Computed values

When an N atom (bonded to 2 C) of gaseous N-methylmethanimine (MeNCH2) (isolated molecule) is calculated with RPBE ΔSCF on r2SCAN+rVV10 geometries, the binding energy Eb of the nitrogen 1s level with respect to the vacuum level on a scale anchored to one measured peak is 405.12 eV and the XPS chemical shift of N 1s vs. N bonded to 3 H in NH3(g) is -0.40 eV.
When an N atom (bonded to 2 C and Sn; one of 3 alike) of gaseous (tert-butyl)tris(dimethylamido)tin (Sn(tBu)(NMe2)3) (isolated molecule) is calculated with PBEsol ΔSCF on r2SCAN+rVV10 geometries, the binding energy Eb of the nitrogen 1s level with respect to the vacuum level on a scale anchored to one measured peak is 403.36 eV and the XPS chemical shift of N 1s vs. N bonded to 3 H in NH3(g) is -2.16 eV.
We ran r2SCAN ΔSCF on r2SCAN+rVV10 geometries on a surface N atom (bonded to 5 Ti, and to C of the adsorbate; 0.1 Å below the adsorbate-free surface's top heavy atom) beside intact adsorbed CO2 on bare TiN(100) (coverage 0.86 per nm²) (remark: its lab check passed, but had no case like this) and found that its N 1s binding energy (referenced to the Fermi level, calibrated to one measured line) is 397.86 eV, its N 1s chemical shift referenced to the substrate's own N 1s line is 0.64 eV, its N 1s XPS shift due to initial-state effects, measured from the substrate's own peak is 0.14 eV and its final-state contribution to the N 1s core-level shift relative to the substrate peak is 0.50 eV.
When an N atom (in C8H24N4Ta; bonded to 2 C and Ta, and to Ru of the surface; N-C 1.46 to 1.47 Å, N-Ta 2.08 Å, N-surface Ru 2.25 Å) of reacted Ta(NMe2)5 (split into C8H24N4Ta (on Ru) and C2H6N (on Ru)) on bare Ru(0001) (coverage 0.99 per nm²) is calculated with PBEsol ΔSCF on r2SCAN+rVV10 geometries (remark: its lab check passed, but had no case like this; other products may be lower), the N 1s binding energy (referenced to the Fermi level, calibrated to one measured line) is 399.09 eV.
When an N atom (bonded to 2 H and N, and to Mo of the surface; one of 2 alike) of intact adsorbed N2H4 on Mo(110)-(2×1)-O (θ = 1/2, 3-fold hollow sites) (coverage 0.89 per nm²) is calculated with r2SCAN ΔSCF on r2SCAN+rVV10 geometries, the N 1s binding energy (referenced to the Fermi level, calibrated to one measured line) is 401.23 eV.
When a surface N atom (bonded to 2 Si, and to C of the adsorbate; 0.3 Å below the adsorbate-free surface's top heavy atom; one of 2 alike) beside intact adsorbed aniline on bare β-Si3N4(0001) (coverage 0.67 per nm²) is calculated with HSE06 ΔSCF on r2SCAN+rVV10 geometries (remark: its lab check passed, but had no case like this; the surface is metastable, as it has a lower form), the BE(N 1s) relative to E_vac of the surface prior to adsorption (single-line experimental calibration) is 402.99 eV and the N 1s chemical shift referenced to the substrate's own N 1s line is 0.33 eV.
We ran LAK ΔSCF on r2SCAN geometries on an N atom (bonded to 5 Ta at 2.20 to 2.24 Å; in the electrode's outer plane) in a stack of amorphous HfO2 capacitor with TaN(001) electrodes (remark: atoms' shifts narrowly missed their lab check; one small model of the interface) and found that its N 1s binding energy relative to the Fermi level, calibrated to one measured line is 397.32 eV and its N 1s CLS vs. mean BE inside the electrode is -0.51 eV.
We ran PBEsol ΔSCF on r2SCAN+rVV10 geometries on an N atom (in a molecule with no bond to the surface; bonded to C and N; accepting an H bond from O) of intact adsorbed 1,2,4-triazole on α-cristobalite SiO2(101) slab with single (Q3) silanols at a coverage of 4.9 nm⁻² (coverage 0.61 per nm²) (remark: its lab check passed, but had no case like this) and found that its BE(N 1s) relative to E_vac of the surface prior to adsorption (single-line experimental calibration) is 406.24 eV.
We ran PBEsol ΔSCF on r2SCAN+rVV10 geometries on an N atom (in C9H24HfN3; bonded to 2 C and Hf; one of 2 alike) of the adsorbed product of the step Hf(NEtMe)4 → Hf(NEtMe)3* + NEtMe* on bare Si(100), with buckled dimers (p(2×2)) (coverage 0.85 per nm²) (remark: its lab check passed, but had no case like this; the product may have lower forms) and found that its BE(N 1s) relative to E_vac of the surface prior to adsorption (single-line experimental calibration) is 403.53 eV.
When an N atom (bonded to 2 C and Si) of intact adsorbed SiH(NMe2)3 on pristine RuAl(110) (coverage 1.00 per nm²) is calculated with RPBE ΔSCF on r2SCAN+rVV10 geometries (remark: its lab check passed, but had no case like this; at best metastable, as a reacted form is lower; the hole is probably overscreened in this small cell; a charge-transfer final state, so the main line may lie higher), the N 1s binding energy (referenced to the Fermi level, calibrated to one measured line) is 399.65 eV.
We ran HSE06 ΔSCF on r2SCAN+rVV10 geometries on an N atom (in C2H6N; bonded to 2 C, and to Al of the surface) of reacted SiMe2(NMe2)2 (split into C4H12NSi (on Al and N) and C2H6N (on Al)) on pristine AlN(10-10) (coverage 1.08 per nm²) (remark: its lab check passed, but had no case like this; other products may be lower) and found that its BE(N 1s) relative to E_vac of the surface prior to adsorption (single-line experimental calibration) is 402.41 eV and its N 1s chemical shift referenced to the substrate's own N 1s line is 1.29 eV.
We ran RPBE ΔSCF on r2SCAN+rVV10 geometries on an N atom (in C8H21N2Si; bonded to H, C and Si) of reacted SiH2(NHtBu)2 (split into C8H21N2Si (on Co and Si) and H (on Co and Si)) on bare CoSi2(111) slab whose topmost trilayer is Si–Co–Si (coverage 0.91 per nm²) (remark: its lab check passed, but had no case like this; other products may be lower) and found that its N 1s binding energy (referenced to the Fermi level, calibrated to one measured line) is 397.83 eV.
When an N atom (in C9H24HfN3; bonded to 2 C and Hf) of the adsorbed product of the step Hf(NEtMe)4 → Hf(NEtMe)3* + NEtMe* on clean α-Al2O3(0001) (coverage 0.73 per nm²) is calculated with r2SCAN ΔSCF on r2SCAN+rVV10 geometries (remark: its lab check passed, but had no case like this; the product may have lower forms), the BE(N 1s) relative to E_vac of the surface prior to adsorption (single-line experimental calibration) is 402.62 eV.
When an N atom (bonded to 3 C and In) of gaseous (3-dimethylaminopropyl)dimethylindium (InMe2(dmp)) (isolated molecule) is calculated with r2SCAN ΔSCF on r2SCAN+rVV10 geometries (remark: its lab check passed, but lacked some of these elements), the binding energy Eb of the nitrogen 1s level with respect to the vacuum level on a scale anchored to one measured peak is 405.47 eV, the XPS chemical shift of N 1s vs. N bonded to 3 H in NH3(g) is -0.05 eV, the initial-state contribution to the N 1s core-level shift relative to N bonded to 3 H in gas-phase NH3 is 1.80 eV and the N 1s BE shift due to final-state effects, referenced to N with 3 bonded H neighbors in NH3 vapor is -1.85 eV.
We ran PBEsol ΔSCF on r2SCAN+rVV10 geometries on an N atom (bonded to H and C) of gaseous isocyanic acid (HNCO) (isolated molecule) and found that its binding energy Eb of the nitrogen 1s level with respect to the vacuum level on a scale anchored to one measured peak is 406.46 eV and its XPS chemical shift of N 1s vs. N bonded to 3 H in NH3(g) is 0.94 eV.
We ran RPBE ΔSCF on r2SCAN+rVV10 geometries on an N atom (bonded to H and 2 C, and to Al of the surface) of intact adsorbed HNMe2 on pristine NiAl(110) (coverage 1.08 per nm²) (remark: its lab check passed, but had no case like this) and found that its N 1s binding energy (referenced to the Fermi level, calibrated to one measured line) is 400.33 eV.
We ran HSE06 ΔSCF on r2SCAN+rVV10 geometries on an N atom (in a molecule with no bond to the surface; bonded to 2 C and Si; accepting an H bond from O) of intact adsorbed SiMe3(NMe2) on a-InGaZnO4 (6.9 OH/nm²) (coverage 0.86 per nm²) (remark: its lab check passed, but had no case like this; one small patch, and a learned potential made the glass; the surface is metastable, as it has a lower form) and found that its BE(N 1s) relative to E_vac of the surface prior to adsorption (single-line experimental calibration) is 403.69 eV.
We ran PBEsol ΔSCF on r2SCAN+rVV10 geometries on an N atom (in C9H24HfN3; bonded to 2 C and Hf; one of 3 alike) of the adsorbed product of the step O-H* + Hf(NEtMe)4 → O-Hf(NEtMe)3* + HNEtMe on Ge(100)-(2×1), with one OH and one H on each dimer, and every OH on the same side of the row (coverage 0.78 per nm²) (remark: its lab check passed, but had no case like this; the product may have lower forms) and found that its BE(N 1s) relative to E_vac of the surface prior to adsorption (single-line experimental calibration) is 402.43 eV.
When an N atom (in C9H17HfN2O3; bonded to 2 C and Hf, and to Hf of the surface; one of 2 alike) of the adsorbed product of the step O-Hf(C5H5)(NMe2)2* + O3 → O-Hf(NMe2)2(C5H5O3)* (earlier: HfCp(NMe2)3 binds at O-H and loses NMe2 as HNMe2) on hydroxyl-covered monoclinic HfO2(-111) with OH densities of 2.3 nm⁻² (terminal) and 2.3 nm⁻² (bridging) (coverage 0.76 per nm²) is calculated with r2SCAN ΔSCF on r2SCAN+rVV10 geometries (remark: its lab check passed, but had no case like this; the product may have lower forms), the BE(N 1s) relative to E_vac of the surface prior to adsorption (single-line experimental calibration) is 403.05 eV.
When an N atom (in C6H18N3Zr; bonded to 2 C and Zr, and to Zr of the surface; one of 2 alike) of the adsorbed product of the step O-H* + Zr(NMe2)4 → O-Zr(NMe2)3* + HNMe2 on hydroxylated (-111) face of monoclinic-phase ZrO2 bearing 4.5 bridging OH groups per square nanometer (coverage 0.75 per nm²) is calculated with HSE06 ΔSCF on r2SCAN+rVV10 geometries (remark: its lab check passed, but had no case like this; the product may have lower forms), the BE(N 1s) relative to E_vac of the surface prior to adsorption (single-line experimental calibration) is 402.70 eV.
We ran r2SCAN ΔSCF on an N atom (bonded to 6 Ti at 1.91 to 2.47 Å; 2.2 Å from the defect's centre; 1.8 Å into the electrode from the electrode's outer plane against the amorphous HfO2) at interstitial O (3.2 Å into the electrode from the electrode's outer plane against the amorphous HfO2) in a stack of a-HfO2 and a-SiO2 between two TiN(001) electrodes (+1.7 O/nm²) (remark: atoms' shifts narrowly missed their lab check; one small model of the interface) and found that its N 1s binding energy relative to the Fermi level, calibrated to one measured line is 396.67 eV and its N 1s core-electron binding energy (CEBE) minus its mean inside the electrode without the defect is -0.50 eV.
We ran PBEsol ΔSCF on r2SCAN+rVV10 geometries on an N atom (in N2; bonded to N, and to Ir of the surface) of reacted N2O (split into N2 (on Ir) and O (on Ir)) on p(2×2)-O/Ir(111) (0.25 ML, fcc hollow) (coverage 0.98 per nm²) (remark: other products may be lower) and found that its N 1s binding energy (referenced to the Fermi level, calibrated to one measured line) is 400.57 eV.
When an N atom (in C2H6N; bonded to 2 C, and to Ti of the surface) of the adsorbed product of the step SiMe3(NMe2) → SiMe3* + NMe2* on clean (101) face of TiO2 in the anatase structure (coverage 0.86 per nm²) is calculated with PBEsol ΔSCF on r2SCAN+rVV10 geometries (remark: its lab check passed, but had no case like this; the product may have lower forms), the BE(N 1s) relative to E_vac of the surface prior to adsorption (single-line experimental calibration) is 403.22 eV.
We ran PBEsol ΔSCF on r2SCAN+rVV10 geometries on an N atom (in C6H18HfN3; bonded to 2 C and Hf; accepting an H bond from O; one of 3 alike) of the adsorbed product of the step O-H* + Hf(NMe2)4 → O-Hf(NMe2)3* + HNMe2 on (0001) surface of 4H-SiC with every top-layer Si atom terminated by a single OH (coverage 1.02 per nm²) (remark: its lab check passed, but had no case like this; an idealized termination; the product may have lower forms) and found that its BE(N 1s) relative to E_vac of the surface prior to adsorption (single-line experimental calibration) is 402.47 eV.